{"formula": "HF-exposed fluorinated α-Al₂O₃(0001) (starting surface 15.3 bridging F/nm², HF uptake 2.9 per nm²)", "case": "surface unit cell of 1.37 nm²", "xc": "HSE06//r²SCAN+rVV10", "remark": "a rebuilt layer, which a real surface needn't reach", "E_v of the slab's upper half relative to E_vac [eV]": -9.51, "E_CBM − E_vac for the slab's top half [eV]": -1.64}
{"formula": "monolayer H-terminated Ge(110) (one H per top Ge atom) after adsorbing 0.7 HF molecules per nm²", "case": "surface unit cell of 1.36 nm²", "xc": "HSE06//r²SCAN+rVV10", "remark": "a rebuilt layer, which a real surface needn't reach; r2SCAN+rVV10 missed its lab check on level shifts", "E_v of the slab's upper half relative to E_vac [eV]": -5.06, "E_CBM − E_vac for the slab's top half [eV]": -3.64}
{"formula": "initially bare GaAs(110), after adsorbing 3.0 Cl per nm²", "case": "1.35 nm² cell", "xc": "r²SCAN+rVV10", "remark": "a rebuilt layer, which a real surface needn't reach; this method missed its lab check on level shifts", "E_v of the slab's upper half relative to E_vac [eV]": -6.04, "E_CBM − E_vac for the slab's top half [eV]": -4.85}
{"formula": "rearranged bare monoclinic ZrO₂(001) after replacement of 2.8 O/nm² with 2 Br each", "case": "surface unit cell of 1.07 nm²", "xc": "r²SCAN+rVV10", "remark": "a rebuilt layer, which a real surface needn't reach", "E_v of the slab's upper half relative to E_vac [eV]": -7.53, "E_CBM − E_vac for the slab's top half [eV]": -3.98}
{"formula": "GaN(101̄0) with all top-layer Ga capped by one F and all top-layer N by one H, plus 8.1 adsorbed HF per nm²", "case": "surface unit cell of 0.99 nm²", "xc": "HSE06//r²SCAN+rVV10", "remark": "a rebuilt layer, which a real surface needn't reach", "E_v of the slab's upper half relative to E_vac [eV]": -9.19, "E_CBM − E_vac for the slab's top half [eV]": -5.26}
{"formula": "fluorinated MgO(111) with 13.1 bridging fluorine atoms per nm², after uptake of 6.6 HF per nm²", "case": "surface unit cell of 0.92 nm²", "xc": "r²SCAN+rVV10", "remark": "a rebuilt layer, which a real surface needn't reach", "E_v of the slab's upper half relative to E_vac [eV]": -7.59, "E_CBM − E_vac for the slab's top half [eV]": -1.99}
{"formula": "initially bare (110) surface of rutile GeO₂ after exchanging 3.7 oxygen atoms per square nanometer for 2 fluorine atoms apiece", "case": "surface unit cell of 1.07 nm²", "xc": "HSE06//r²SCAN+rVV10", "remark": "sensitive to the slab's thickness", "E_v of the slab's upper half relative to E_vac [eV]": -10.12, "E_CBM − E_vac for the slab's top half [eV]": -5.90}